DFT results

Crystal	Symmetry	Theory	Electron effective mass [m₀]
phosphorus pentafluoride	P63/mmc, #194	r2SCAN+D3(BJ)	0.69